PBE0-D3(BJ) gives the gas-phase reaction Rh(acac)3 + HF → RhF(acac)2 + Hacac (acac: acetylacetonato) (remark: not checked against measurements) a ΔrH(298 K) of 150.2 kJ mol⁻¹ and a reaction entropy at 298 K and 1 bar of 87 J/(mol K).
CCSD(T)//ωB97X-D3(BJ) gives the gas-phase insertion pathway from GaF3 + SiCl2 to Ga(SiCl2F)F2 a reaction enthalpy ΔH_r (298 K) of -229.7 kJ mol⁻¹.
CCSD(T)//PBE0-D3(BJ) predicts that the gas-phase reaction MoCpEt(CO)3 + NH3 → MoCp(NH2)(CO)3 + C2H6 (remark: not checked against measurements) has a ΔrH(298 K) of 0.2 kJ mol⁻¹.
r²SCAN-D4//PBE0-D3(BJ) predicts that the gas-phase reaction Ir(MeCp)(chd) → IrH(chd) + cyclo[C(CH2)CHCHCHCH] (chd: 1,3-cyclohexadiene) (remark: not checked against measurements) has a heat of reaction, ΔH, at 298 K of 356.8 kJ mol⁻¹.
r²SCAN-D4//ωB97X-D3(BJ) predicts that SiH4 + HI → SiH3I + H2 (gas-phase protonolysis) has a reaction enthalpy ΔH_r (298 K) of -66.9 kJ mol⁻¹.
CCSD(T)//PBE0-D3(BJ) gives the gas-phase reaction AlMe2(tBu) → AlHMe2 + Me2C=CH2 (remark: not checked against measurements) a ΔrH(298 K) of 84.6 kJ mol⁻¹.
PBE0-D3(BJ) gives the gas-phase reaction Ni(Me-amd)2 + H2O → Ni(OH)(Me-amd) + HMe-amd (Me-amd: N,N'-dimethylacetamidinato) (remark: not checked against measurements) a ΔrH(298 K) of 62.4 kJ mol⁻¹ and a reaction entropy at 298 K and 1 bar of 63 J/(mol K).
r²SCAN-D4//PBE0-D3(BJ) predicts that the gas-phase reaction SbH2(NMe2) → SbH + HNMe2 (remark: not checked against measurements) has a ΔrH(298 K) of 70.9 kJ mol⁻¹.
PBE0-D3(BJ) predicts that the gas-phase reaction Al(CH3CH(CH2)CH3)F2 → Al(CH3CHCH2)F2 + CH3 (remark: not checked against measurements) has a heat of reaction, ΔH, at 298 K of 323.8 kJ mol⁻¹ and a reaction entropy at 298 K and 1 bar of 175 J/(mol K).
r²SCAN-D4//PBE0-D3(BJ) gives the gas-phase reaction GaMe2Cl + HF → GaMeFCl + CH4 a ΔrH(298 K) of -102.0 kJ mol⁻¹.
CCSD(T)//ωB97X-D3(BJ) predicts that the gas-phase reaction HfCpCl3 + SiH3NHSiH3 → Hf(N(SiH3)2)Cl3 + CpH (second reactant: a molecular model of an imide bridge; surface modeled: silicon nitride) (remark: not checked against measurements) has a reaction enthalpy ΔH_r (298 K) of 72.6 kJ mol⁻¹.
PBE0-D3(BJ) predicts that the gas-phase reaction SiH3I → SiHI + H2 (remark: not checked against measurements) has a heat of reaction, ΔH, at 298 K of 196.1 kJ mol⁻¹ and a reaction entropy at 298 K and 1 bar of 130 J/(mol K).
ωB97M-V//ωB97X-D3(BJ) gives the gas-phase protolysis AlF3 + CH3CH(CH3)OH → Al(CH3CH(CH3)O)F2 + HF a reaction enthalpy ΔH_r (298 K) of 37.3 kJ mol⁻¹, a reaction free energy ΔG at 100 °C and 1 bar of 45.8 kJ mol⁻¹, a reaction free energy ΔG at 200 °C and 1 bar of 48.9 kJ mol⁻¹, a reaction free energy ΔG at 300 °C and 1 bar of 52.0 kJ mol⁻¹ and a reaction free energy ΔG at 400 °C and 1 bar of 55.2 kJ mol⁻¹.
PBE0-D3(BJ)//ωB97X-D3(BJ) predicts that the exchange reaction SiCl(CH3)3(g) + AlCl3(g) → SiCl2(CH3)2(g) + Al(CH3)Cl2(g) (remark: not checked against measurements) has a reaction enthalpy ΔH_r (298 K) of 37.4 kJ mol⁻¹.
PBE0-D3(BJ)//ωB97X-D3(BJ) gives the exchange reaction NbBr5(g) + Si2H6(g) → NbHBr4(g) + SiH3SiH2Br(g) (remark: not checked against measurements) a reaction enthalpy ΔH_r (298 K) of 12.2 kJ mol⁻¹.
r²SCAN-D4//PBE0-D3(BJ) predicts that the gas-phase reaction W(O)HCl3 → WOCl2 + HCl (remark: not checked against measurements; a ground state's spin is unsure) has a ΔrH(298 K) of 179.0 kJ mol⁻¹.
ωB97M-V//ωB97X-D3(BJ) predicts that the gas-phase reaction RuCp2 + SiCl(OSiH3)3 → RuCpCl + Si(OSiH3)3(cyclo[CHCHCHCHCH]) (second reactant: a molecular model of a chloride; surface modeled: silica) (remark: not checked against measurements) has a reaction enthalpy ΔH_r (298 K) of 262.9 kJ mol⁻¹, a reaction free energy ΔG at 100 °C and 1 bar of 249.5 kJ mol⁻¹, a reaction free energy ΔG at 200 °C and 1 bar of 245.7 kJ mol⁻¹, a reaction free energy ΔG at 300 °C and 1 bar of 242.0 kJ mol⁻¹ and a reaction free energy ΔG at 400 °C and 1 bar of 238.2 kJ mol⁻¹.
r²SCAN-D4//PBE0-D3(BJ) gives the gas-phase reaction GaMe2(NHEt) → GaMe2(NH2) + C2H4 (remark: not checked against measurements) a ΔrH(298 K) of 70.8 kJ mol⁻¹.
r²SCAN+rVV10//PBE0-D3(BJ) predicts that the gas-phase reaction Nb(CH3)3Cl2 → Nb(CH3)3Cl + Cl (remark: not checked against measurements) has a heat of reaction, ΔH, at 298 K of 391.2 kJ mol⁻¹.
ωB97M-V//PBE0-D3(BJ) gives the gas-phase reaction AlEt2Cl + NH3 → AlEtCl(NH2) + C2H6 (remark: not checked against measurements) a ΔrH(298 K) of -102.0 kJ mol⁻¹, a Δ_rG (298 K, 1 bar) of -102 kJ mol⁻¹, a Δ_rG (500 K, 1 bar) of -103 kJ mol⁻¹ and a Δ_rG (700 K, 1 bar) of -104 kJ mol⁻¹.
PBE0-D3(BJ) predicts that the gas-phase reaction SiMe2(OMe)2 + NH3 → SiMe(NH2)(OMe)2 + CH4 has a ΔrH(298 K) of -61.7 kJ mol⁻¹ and a reaction entropy at 298 K and 1 bar of 1 J/(mol K).
ωB97M-V//ωB97X-D3(BJ) gives the gas-phase reaction Si(CH3)2(N(CH3)2)2 + SiH3NHSiH3 → Si(CH3)2(N(CH3)2)(N(SiH3)2) + HN(CH3)2 (second reactant: a molecular model of an imide bridge; surface modeled: silicon nitride) (remark: not checked against measurements) a reaction enthalpy ΔH_r (298 K) of -21.3 kJ mol⁻¹, a reaction free energy ΔG at 100 °C and 1 bar of -15.5 kJ mol⁻¹, a reaction free energy ΔG at 200 °C and 1 bar of -14.8 kJ mol⁻¹, a reaction free energy ΔG at 300 °C and 1 bar of -14.1 kJ mol⁻¹ and a reaction free energy ΔG at 400 °C and 1 bar of -13.6 kJ mol⁻¹.
PBE0-D3(BJ) gives the gas-phase reaction CHCF → CHC + F (remark: not checked against measurements) a heat of reaction, ΔH, at 298 K of 550.2 kJ mol⁻¹ and a reaction entropy at 298 K and 1 bar of 140 J/(mol K).
ωB97M(2)//PBE0-D3(BJ) gives the gas-phase reaction Al(CH3CH(CH2)CH3)2F → Al(CH3CH(CH2)CH3)(CH3CHCH2)F + CH3 (remark: not checked against measurements) a heat of reaction, ΔH, at 298 K of 335.8 kJ mol⁻¹.
PBE0-D3(BJ) predicts that the gas-phase reaction cyclo[C(C(CH2)(CH3))CHCHC(CH3)CHCH] → cyclo[C(C(CH2)2)CHCHC(CH3)CHCH] + H has a heat of reaction, ΔH, at 298 K of 352.4 kJ mol⁻¹ and a reaction entropy at 298 K and 1 bar of 110 J/(mol K).
r²SCAN-D4//ωB97X-D3(BJ) predicts that the gas-phase insertion pathway from ZrCl4 + SiCl2 to Zr(SiCl3)Cl3 (remark: the same calculation in ωB97M-V missed its lab check on transition metals' reaction enthalpies; the bond is only partly broken in the product) has a reaction enthalpy ΔH_r (298 K) of -53.9 kJ mol⁻¹.
PBE0-D3(BJ) gives the gas-phase reaction In(OtBu)3 + H2S → In(OtBu)2(SH) + tBuOH (remark: not checked against measurements) a ΔrH(298 K) of -60.6 kJ mol⁻¹ and a reaction entropy at 298 K and 1 bar of 40 J/(mol K).
r²SCAN-D4//ωB97X-D3(BJ) gives ZnCl2 + H2O2 → Zn(OOH)Cl + HCl (gas-phase protonolysis) a reaction enthalpy ΔH_r (298 K) of 83.6 kJ mol⁻¹.
ωB97M-V//PBE0-D3(BJ) predicts that the gas-phase reaction Al(CH3CH(CH2)CH3)2Cl → Al(CH3CH(CH2)CH3)(CH3)Cl + CH3CHCH2 (remark: not checked against measurements) has a heat of reaction, ΔH, at 298 K of 80.0 kJ mol⁻¹.
PBE0-D3(BJ) gives the gas-phase reaction NiBr2 + SiH4 → NiHBr + SiH3Br (remark: not checked against measurements) a ΔrH(298 K) of 77.7 kJ mol⁻¹ and a reaction entropy at 298 K and 1 bar of 33 J/(mol K).
r²SCAN-D4//PBE0-D3(BJ) gives the gas-phase reaction CH3CHNH → CH3CHN + H a heat of reaction, ΔH, at 298 K of 356.8 kJ mol⁻¹.
r²SCAN-D4//PBE0-D3(BJ) predicts that the gas-phase reaction TiCp2Cl2 + HF → TiCpFCl2 + CpH (remark: not checked against measurements) has a ΔrH(298 K) of -62.4 kJ mol⁻¹.